Computed values

| Formula | System | Functional | Remark | Result |
|---|---|---|---|---|
| amorphous InGaZnO4 of low density (4.75 g/cm³) | Zn atom (bonded to 4 O; 3.08 Å from the defect) at an O vacancy holding two H (charge +2; as one H on metal and a hydroxyl; the missing O was bonded to 2 In, 1 Ga and 1 Zn; nearest metals Ga at 1.9 Å, In at 2.2 Å, In at 2.6 Å, Zn at 2.6 Å and Zn at 3.5 Å) | HSE06 on r2SCAN geometries | such values missed their lab check; a learned potential made the glass | ⁶⁷Zn quadrupolar coupling constant C_Q 26.1 MHz |
| amorphous InZnO_x (In/Zn = 1/3) | Zn atom (bonded to 5 O at 1.97 to 2.44 Å), quenched, defect-free, sample ID 2 | LAK on r2SCAN geometries | such values missed their lab check; a learned potential made the glass | ⁶⁷Zn quadrupolar coupling constant C_Q 10.4 MHz |
| a-In–Ga–Zn–O with cation ratio In:Ga:Zn = 2:1:2 | Zn atom (bonded to 4 O; 3.95 Å from the defect) at an O vacancy holding one H (charge -1; as H on metal; the missing O was bonded to 1 In, 1 Ga and 1 Zn; nearest metals Ga at 1.8 Å, Zn at 2.0 Å, In at 2.5 Å, Zn at 3.0 Å and Zn at 3.3 Å) | LAK on r2SCAN geometries | such values missed their lab check; a learned potential made the glass; it may ionize in a larger cell; metals trap two of the electrons, and in HSE06 such forms are almost never as stable as charge +1; includes a lasting rearrangement of the glass | ⁶⁷Zn quadrupolar coupling constant C_Q 18.3 MHz |
| amorphous InZnO_x (In/Zn = 1/5) | Zn atom (bonded to 5 O at 1.99 to 2.21 Å), quenched, defect-free, sample ID 1 | DFT-r2SCAN | such values missed their lab check; a learned potential made the glass; the sign means little, as η is near 1 | ⁶⁷Zn quadrupolar coupling constant C_Q 11.7 MHz; η$_{Q}$ 0.97 |
| amorphous InZnO_x (In/Zn = 1/1) | Zn atom (bonded to 4 O; 3.92 Å from the defect) at interstitial H (charge +1; as a hydroxyl; nearest metals Zn at 2.3 Å, Zn at 2.5 Å, In at 2.6 Å, Zn at 2.9 Å and In at 2.9 Å) | DFT-r2SCAN | such values missed their lab check; a learned potential made the glass | ⁶⁷Zn quadrupolar coupling constant C_Q 34.2 MHz; η$_{Q}$ 0.88 |
| a-In–Ga–Zn–O with cation ratio In:Ga:Zn = 1:3:6 | Zn atom (neighbours O at 1.90, 1.90, 2.04 and 2.19 Å; nearest metal Ga at 2.82 Å; 2.99 Å from the defect) at interstitial H (charge +1; as a hydroxyl; nearest metals Zn at 2.5 Å, Zn at 2.5 Å, In at 2.7 Å, Ga at 2.9 Å and Zn at 3.0 Å) | DFT-r2SCAN | such values missed their lab check; a learned potential made the glass; the structure isn't a minimum in HSE06 | ⁶⁷Zn quadrupolar coupling constant C_Q -34.0 MHz; η$_{Q}$ 0.65 |
| amorphous In-Ga-Zn oxide (In:Ga:Zn = 1:3:2) | Zn atom (bonded to 4 O at 1.92 to 2.06 Å), defect-free, quenched sample 4 | HSE06 on r2SCAN geometries | such values missed their lab check; a learned potential made the glass | ⁶⁷Zn quadrupolar coupling constant C_Q 11.3 MHz |
| a-In–Ga–Zn–O with cation ratio In:Ga:Zn = 1:1:4 | Zn atom (bonded to 4 O; 2.58 Å from the defect) at interstitial H (charge +1; as a hydroxyl; nearest metals Ga at 2.4 Å, Zn at 2.6 Å, In at 2.6 Å, Ga at 3.1 Å and Ga at 3.5 Å) | LAK on r2SCAN geometries | such values missed their lab check; a learned potential made the glass | ⁶⁷Zn quadrupolar coupling constant C_Q -22.1 MHz |
| amorphous Ga-Zn oxide (Ga:Zn = 2:1) | Zn atom (bonded to 5 O; 3.44 Å from the defect) at an O vacancy holding one H (charge -1; as H on metal; the missing O was bonded to 3 Ga; nearest metals Ga at 1.8 Å, Ga at 2.4 Å, Ga at 2.5 Å, Ga at 2.6 Å and Zn at 3.0 Å) | DFT-r2SCAN | such values missed their lab check; a learned potential made the glass; metals trap two of the electrons, and in HSE06 such forms are almost never as stable as charge +1 | ⁶⁷Zn quadrupolar coupling constant C_Q 27.6 MHz; η$_{Q}$ 0.10 |
| a-In–Ga–Zn–O with cation ratio In:Ga:Zn = 1:1:2 | Zn atom (bonded to 3 O; to 4 O without the defect; 1.82 Å from the defect) at an O vacancy (charge 0; the missing O was bonded to 3 In and 1 Zn; nearest metals In at 1.8 Å, Zn at 1.8 Å, In at 2.2 Å, In at 2.9 Å and Zn at 3.7 Å) | HSE06 on r2SCAN geometries | such values missed their lab check; a learned potential made the glass | ⁶⁷Zn quadrupolar coupling constant C_Q -16.6 MHz |
| amorphous GaZnO_x (Ga/Zn = 1/1) | Zn atom (bonded to 4 O at 1.87 to 2.11 Å), quenched, defect-free, sample ID 2 | r2SCAN with semicore states | such values missed their lab check; a learned potential made the glass | ⁶⁷Zn quadrupolar coupling constant C_Q -26.3 MHz |
| a-In–Ga–Zn–O with cation ratio In:Ga:Zn = 2:1:3 | Zn atom (bonded to 4 O; 2.53 Å from the defect) at interstitial H (charge -1; as a hydroxyl; nearest metals Ga at 2.4 Å, Zn at 2.5 Å, Zn at 2.5 Å, In at 2.5 Å and Zn at 2.6 Å) | HSE06 on r2SCAN geometries | such values missed their lab check; a learned potential made the glass; it may ionize in a larger cell; metals trap two of the electrons, and in HSE06 such forms are almost never as stable as charge +1; includes a lasting rearrangement of the glass | ⁶⁷Zn quadrupolar coupling constant C_Q 28.5 MHz |
| amorphous GaZnO_x (Ga/Zn = 1/5) | Zn atom (bonded to 4 O; 3.03 Å from the defect) (the lower in coupling of 2 such) at an O vacancy holding two H (charge 0; as two H on metals; the missing O was bonded to 2 Ga and 1 Zn; nearest metals Ga at 1.7 Å, Zn at 1.9 Å, Ga at 2.9 Å, Zn at 3.4 Å and Zn at 3.6 Å) | HSE06 on r2SCAN geometries | such values missed their lab check; a learned potential made the glass; includes a lasting rearrangement of the glass | ⁶⁷Zn quadrupolar coupling constant C_Q -22.4 MHz |
| a-In–Ga–Zn–O with cation ratio In:Ga:Zn = 2:3:1 | Zn atom (bonded to 5 O at 1.97 to 2.22 Å), quenched, defect-free, sample ID 1 | HSE06 on r2SCAN geometries | such values missed their lab check; a learned potential made the glass | ⁶⁷Zn quadrupolar coupling constant C_Q -17.8 MHz |
| amorphous GaZnO_x (Ga/Zn = 1/2) | Zn atom (bonded to 4 O at 1.92 to 2.13 Å), quenched, defect-free, sample ID 1 | HSE06 on r2SCAN geometries | such values missed their lab check; a learned potential made the glass | ⁶⁷Zn quadrupolar coupling constant C_Q 23.6 MHz |
| a-In–Ga–Zn–O with cation ratio In:Ga:Zn = 2:1:1 | Zn atom (bonded to 5 O; to 4 O without the defect; 3.57 Å from the defect) at an O vacancy (charge 0; the missing O was bonded to 2 In and 2 Zn; nearest metals Zn at 1.6 Å, In at 1.9 Å, In at 2.2 Å, Zn at 2.4 Å and In at 3.5 Å) | LAK on r2SCAN geometries | such values missed their lab check; a learned potential made the glass | ⁶⁷Zn quadrupolar coupling constant C_Q 14.0 MHz |